Calculated properties

CCSD(T)//PBE0-D3(BJ) run on gas-phase reaction NiBr2 + SiH4 → NiHBr + SiH3Br (remark: not checked against measurements; the saddle lies below the separated products; the program warned about an electronic state; a large T1 diagnostic; oxidative addition wasn't searched) finished: activation enthalpy at 298 K (one step, from separated reactants) = 75.4 kJ/mol
HSE06 on r²SCAN geometries run on amorphous Ga2O3, O atom (bonded to 3 Ga at 1.80 to 2.06 Å), pristine, quenched model 7 (remark: such values missed their lab check; a learned potential made the glass) finished: quadrupole coupling C_Q of ¹⁷O = 5.54 MHz
r²SCAN+rVV10 run on ScF3(100) at its fivefold site, reaction Sc(OH)2* + F* → Sc vacancy + ScF(OH)2(g) at a top Sc atom (originally bonded to 5 F), 1.62 nm² cell (remark: not checked against measurements; includes a rearrangement of the surface; the vacancy's form may be peculiar to r2SCAN+rVV10) finished: desorption energy of the etch product = 5.69 eV
r²SCAN ΔSCF on r²SCAN+rVV10 geometries run on clean Cu(111), C atom (bonded to H, O and 2 C; C-O 1.44 Å, C-C 1.51 Å; one of 3 alike) of intact adsorbed Ti(OiPr)4, surface coverage 0.67 nm⁻² (remark: not checked against measurements) finished: core-level C 1s binding-energy shift (relative to C bonded to H, O and 2 C in gaseous Ti(OiPr)4, after adding the adsorbate-free surface's work function) = -0.45 eV, initial-state part of the C 1s shift (relative to C bonded to H, O and 2 C in gaseous Ti(OiPr)4, after adding the adsorbate-free surface's work function) = 1.59 eV, final-state (screening) part of the C 1s shift (relative to C bonded to H, O and 2 C in gaseous Ti(OiPr)4, after adding the adsorbate-free surface's work function) = -2.04 eV
r²SCAN+rVV10 run on W(NtBu)2(NMe2)2 adsorbed on bare Si0.5Ge0.5(100), with buckled dimers (p(2×2)), molecular adsorption, coverage 0.41 nm⁻² (remark: partly dissociated, with a bond stretched by over 18%; one random arrangement of the alloy) finished: deformation energy of the surface = 1.31 eV, deformation energy of the adsorbate = 3.58 eV, interaction energy of the deformed adsorbate and surface = -8.16 eV, nonlocal dispersion term of the adsorption energy = -1.06 eV
LAK on r²SCAN geometries run on amorphous gallium zinc oxide with an atomic Ga:Zn ratio of 1:2, Ga atom (bonded to 4 O; 3.57 Å from the defect) at interstitial H (charge -1; as H on metal; nearest metals Zn at 1.6 Å, Zn at 1.6 Å, Ga at 3.0 Å, Zn at 3.5 Å and Zn at 3.6 Å) (remark: such values missed their lab check; a learned potential made the glass; usually not the lowest form at this charge; includes a lasting rearrangement of the glass) finished: quadrupole coupling C_Q of ⁷¹Ga = -15.5 MHz
DFT-r2SCAN run on grain-boundary diffusion of In along the Σ11 (113)[1-10] symmetric tilt boundary of fcc Ir (remark: this method missed its lab check) finished: migration barrier of the pair of substitutional In and a vacancy on Ir sites (along [1-10]) = 2.13 eV, migration barrier of the pair of substitutional In and a vacancy on Ir sites (along [33-2]) = 3.05 eV
rev-vdW-DF2 run on (101)-oriented alpha-cristobalite SiO2 with 4.9 Q3 Si-OH surface sites per nm², band of the antisymmetric Ge-O stretch of OH bonded to Ge (one mode per cell) at the reacting site before the step Ge-O-H* + Hf(NMe2)4 → Ge-O-Hf(NMe2)3* + HNMe2 (earlier: GeCl4 binds at O-H and loses Cl as HCl, then H2O replaces the grafted group's Cl with OH, releasing HCl (three times)), simulation cell of 1.6 nm² (remark: such values missed their lab check in r2SCAN+rVV10) finished: harmonic wavenumber = 747 cm-1
PBEsol on HSE06 geometries run on β-silicon nitride, mercury incorporated on the silicon sublattice, charge +1, spin 3/2, about C1 symmetry, nucleus: Si with 4 N at 1.71 to 1.74 Å, 1.74 Å from the atom with the most spin, the lower in isotropic coupling's size of 2 such (remark: the ground state is unsure) finished: net spin on the atom (in its Voronoi cell) = 0.007 electrons
DFT-r2SCAN run on ZnO (zinc oxide) in #186, wurtzite phase, tensile loading in the [0001] direction under 8 GPa constant confining pressure, remaining stresses relaxed, stress and strain measured from the hydrostatically compressed state finished: distance between the Zn-O neighbours that the load stretches most (at 0% tensile strain) = 1.950 Å, distance between the Zn-O neighbours that the load stretches most (at 1% tensile strain) = 1.950 Å, distance between the Zn-O neighbours that the load stretches most (at 2.5% tensile strain) = 1.949 Å, distance between the Zn-O neighbours that the load stretches most (at 5% tensile strain) = 1.953 Å, distance between the Zn-O neighbours that the load stretches most (at 7.5% tensile strain) = 1.961 Å, distance between the Zn-O neighbours that the load stretches most (at 10% tensile strain) = 1.976 Å
DFT (LDA) run on polar orthorhombic (Pca21) ZrO2 with N on 3.12% of the anion sites and compensating vacancies on 1.56% of the O sites, (001) film at 0% biaxial strain, Zr32O61N2 cell, uniform polarization reversal with oxygen crossing the cation planes, through Pbcm (remark: not checked against measurements) finished: switching barrier = 151.4 meV per formula unit, energy of the reversed state relative to the start, with the dopants left in place = 17.4 meV per formula unit, spontaneous polarization (half the charge switched along c) = 66.6 μC/cm²
DD-RSH-CAM run on HfZrO4 in P-1, K on Hf's site, an ordered alloy finished: distance from the K atom to its nearest neighbour, O (charge -3) = 2.32 Å, displacement of the K atom from the lattice site (charge -3) = 0.13 Å
r²SCAN ΔSCF run on amorphous indium zinc oxide with an atomic In:Zn ratio of 1:5, O atom (of a hydroxyl; neighbours Zn at 2.07 Å (which has 4 O), In at 2.15 Å (5 O), In at 2.35 Å (6 O); H at 0.995 Å; 0.99 Å from the defect) at an O vacancy holding two H (charge +2; as one H on metal and a hydroxyl; the missing O was bonded to 2 In and 2 Zn; nearest metals Zn at 1.8 Å, In at 2.4 Å, In at 2.4 Å, Zn at 2.8 Å and Zn at 3.6 Å) (remark: a learned potential made the glass; without the cell's charged background, about 0.2 eV higher per unit of positive charge) finished: core-level O 1s binding-energy shift (relative to its element's mean in the defect-free film) = 1.94 eV
RPBE on rescaled PBEsol geometries run on Co (cobalt) in #194, cleavage fracture on a (0001) plane decorated with Ir_Co substitutional defects, 4.78 Ir atoms/nm² (1 per 4 primitive surface cells), charge-neutral supercell, cleaved between atomic layers 1.98 Å apart (remark: the same calculation in PBEsol missed its lab check) finished: change in the relaxed work of separation per Ir atom (its segregation energy from the crystal to the new surface, negative if it embrittles) = -0.18 eV, relative change in the relaxed work of separation (from the pure crystal's) = -3.5 %
RPBE//rev-vdW-DF2 run on the reaction Ru(C2H5)Cp(CO)2* → Ru(C2H5)Cp(CO)* + CO* on Ru(0001) precovered with 3.1 C2H5 per nm², 1.59 nm² cell (remark: the barrier may be too high, as the path starts above the reactants' lowest state; any barrier to entering the layer is left out) finished: energy of the transition state relative to the gas-phase reactant = 0.68 eV
DD-r²SCAN run on rutile SnO2 in P42/mnm, C on O's site, net spin 0 μB at charge +4 and 1 μB at charge +3, in a metastable form at charge +3 (remark: it has rearranged away from the named sites; one charge is never the lowest (negative U); the same atoms are lower as another defect; an unsure charge correction) finished: mass-weighted displacement ΔQ between the charge states (+4/+3) = 3.26 amu^½ Å, largest displacement of an atom between the charge states (+4/+3) = 0.21 Å
DFT-HSE06 run on H interstitial near the Si(001) interface with HfSiO4, 0.2 Å into the amorphous HfSiO4 from interface 2, the lower (001) face of Si against HfSiO4, bonded to 2 Si at charge +1, bonded to 1 Si at charge -1 (remark: one site in one model) finished: net spin moment (charge state -1) = 0.00 μB, length of the H atom's shortest bond, to Si (charge state -1) = 1.480 Å, intrinsic atomic orbital (IAO) charge of the H atom (charge state -1) = -0.13 e
HSE06 on r²SCAN+rVV10 geometries run on wurtzite ZnO with Se on 4.17% of the anion sites, stress-free, Zn48O46Se2 cell, uniform polarization reversal through the layered hexagonal structure finished: calculated band gap (at the transition state) = 2.17 eV
r²SCAN on HSE06 geometries run on InGaZnO4 in P2/m, Li on Zn's site next to interstitial F, Ga and Zn ordered in rows, charge -1, spin 1/2, about C1 symmetry, nucleus: Li with 1 F at 1.80 Å and 3 O at 1.96 to 2.00 Å, part of the defect, 2.68 Å from the atom with the most spin finished: isotropic ⁷Li hyperfine coupling a = -0.70 MHz, axial ⁷Li hyperfine coupling b (A∥ = a + 2b) = 1.11 MHz, quadrupole coupling eQVzz/h of ⁷Li = -0.21 MHz, net spin on the atom (in its Voronoi cell) = -0.001 electrons
DFT-HSE06 run on monoclinic HfO2 in P21/c, C on O's site next to Lu on Hf's site, charge 0, spin 1/2, on the O site with 3 Hf at a mean 2.08 Å, about C1 symmetry, nucleus: Hf with 6 O at 2.07 to 2.27 Å and 1 C at 2.22 Å, 2.22 Å from the atom with the most spin finished: net spin on the atom (in its Voronoi cell) = 0.014 electrons, net d spin on the atom (in its PAW sphere) = 0.008 electrons
DFT-r2SCAN run on SiC (silicon carbide) in #186, cleavage fracture along a (0001) sheet of H_i defects, 4H polytype, H coverage 6.1 nm⁻² (1 per 2 primitive cells of the plane), neutral cell, cleaved between atomic planes 1.89 Å apart, Si-terminated on one side and C-terminated on the other finished: rigid separation energy (at a rigid opening of 0.25 Å) = 0.332 J/m², rigid separation energy (at a rigid opening of 0.45 Å) = 0.828 J/m², rigid separation energy (at a rigid opening of 0.5 Å) = 0.961 J/m², rigid separation energy (at a rigid opening of 0.65 Å) = 1.354 J/m², rigid separation energy (at a rigid opening of 0.9 Å) = 1.946 J/m², rigid separation energy (at a rigid opening of 1.4 Å) = 2.767 J/m²
RPBE//rev-vdW-DF2 run on Mo((CH3)3CN)2Cl2 adsorbed on Mo(110) precovered with 9.1 CO per nm², A = 1.75 nm² (remark: the same calculation in rev-vdW-DF2 missed its lab check on clean surfaces; the surface itself rearranges; the layer rearranges into a higher form than its reference, and a lower one may exist; it may split as it lands; a ligand has nearly left the adsorbed molecule) finished: adsorption energy (negative if bound) = 2.83 eV
r²SCAN molecular dynamics run on monolayer of MoS2, then modified (added O: 8.6 per nm²), recoil ejection of SO from the surface, kick along the outward normal to the group SO as a whole, which has 2 S-O bonds to the surface and whose S lies 3.25 Å below the highest atom, 1.40 nm² cell at 0 K, one trajectory after a recoil of 3.075 eV (remark: may be off, as the trajectory didn't conserve energy well) finished: gain in potential energy (at 146.37 fs) = 1.53 eV, gain in potential energy (at 179.37 fs) = 1.71 eV, gain in potential energy (at 215.36 fs) = 1.83 eV, gain in potential energy (at 263.36 fs) = 1.95 eV, gain in potential energy (at 314.36 fs) = 2.13 eV, gain in potential energy (at 377.36 fs) = 1.72 eV
a mean-field microkinetic model on optB88-vdW//rev-vdW-DF2 (worse than guessing on published processes) run on two-step (AB) thermal ALD of Rh on single-crystal Rh(100), A = Rh(CH2CHCH2)3, B = NH3, doses: 10 Pa for 2 s then 100 Pa for 10 s, with 5 s purges (remark: this model missed its lab check; the precursor already loosens a ligand as it lands; the model has no sink for the precursor's carbon, so any that stays limits growth; saturation is unsure, as dense layers rebuild the surface; no growth of Rh, with solid C favoured; that may be false, as this functional puts deposition too far uphill) finished: net Rh growth per cycle (100 °C) = 0.00 atoms/nm², net Rh growth per cycle (200 °C) = 0.00 atoms/nm², net Rh growth per cycle (300 °C) = 0.00 atoms/nm², net Rh growth per cycle (400 °C) = 0.028 atoms/nm²
RPBE//r²SCAN+rVV10 run on adsorbate-free InP(110), reaction As4(g) → As4* (adsorption of a growth species), simulation cell of area 1.47 nm² (remark: not checked against measurements) finished: adsorption energy (negative if bound) = 0.12 eV
PBE0-D3(BJ)/SMD//B3LYP-D4 run on aqueous-phase scission of the silicon–nitrogen bond in SiF3-N(CH3)2 (a molecular model for SiCN) by HF, 3 added explicit waters, c(etchant) = 1 mol/L, along the associative path (remark: this method missed its lab check; the change with temperature is unreliable; rough, as its top isn't a saddle; ωB97M-V's Si-N barriers are far below those from measured etch rates) finished: log10 of the Eyring rate per bond in s⁻¹ (80 °C, 1 mol/L of etchant) = 3.8
CCSD(T) with measured sublimation enthalpies and rev-vdW-DF2's formation energy of the solid run on reaction TiCpCl3(g) + 7/2 SiH3CH3(g) → TiSi2(s) + 3/2 SiCl2(g) + 17/4 C2H2(g) + 35/4 H2(g) finished: reaction enthalpy at 298 K = 13.10 eV
DFT-r2SCAN run on In on the As site near the interface of HfO2 on In-terminated InAs(001), 5.0 Å into the InAs from interface 2, the lower cation-terminated (001) face of InAs against HfO2, at a site bonded to 4 In (remark: one site in one model; the same calculation in HSE06 missed its lab check) finished: effective correlation energy U (charge +1) = 0.28 eV, effective correlation energy U (charge 0) = 0.28 eV, effective correlation energy U (charge -1) = 0.33 eV
DFT (LDA) run on polar orthorhombic (Pca21) Hf0.75Zr0.25O2 with Gd on 6.25% of the cation sites and compensating vacancies on 1.56% of the O sites, stress-free, one quasi-random Hf23Zr7Gd2O63 cell, single domain, axis 1 the long one and 3 along the polarization as counted from fluorite (remark: not checked against measurements) finished: piezoelectric constant d33 = -3.0 pm/V, piezoelectric constant d31 = -0.5 pm/V, piezoelectric constant d32 = -2.4 pm/V, piezoelectric constant d15 = -1.2 pm/V, piezoelectric constant d24 = 8.1 pm/V, piezoelectric constant d33,f of a clamped film (along c) = -4.06 pm/V
DFT-r2SCAN run on MoN in Pnma, interstitial C, another low site, C takes a site of N and pushes that atom out, C next to 6 Mo, host N displaced off the lattice sites, 0.07 Å from the nearest ideal N site finished: vibrational energy ħω of C in the fixed host (lowest of three modes) = 67 meV, vibrational energy ħω of C in the fixed host (middle of three modes) = 77 meV, vibrational energy ħω of C in the fixed host (highest of three modes) = 88 meV
r²SCAN+rVV10 run on Te_Se + V_Se (same atomic plane) in a free-standing 2H-WSe2 ML (remark: not checked against measurements) finished: formation energy when neutral (from solid Te and solid Se) = 3.74 eV
DFT-HSE06 run on hexagonal germanium dioxide, germanium vacancy adjacent to hafnium incorporated on the germanium sublattice, charge -1, spin 1/2, about C1 symmetry, nucleus: O with 1 O at 1.31 Å and 1 Ge at 1.85 Å, 1.31 Å from the atom with the most spin finished: principal ¹⁷O hyperfine value (smallest in size) = 22.9 MHz, principal ¹⁷O hyperfine value (middle in size) = 29.7 MHz, principal ¹⁷O hyperfine value (largest in size) = -144 MHz, core-polarization part of the isotropic ¹⁷O hyperfine coupling = 45.8 MHz